{"formula": "Sc2SbTe", "sg": "Pmmn", "xc": "HSEsol", "density of states within about 0.2 eV of the Fermi energy [states/eV per atom]": 0.378}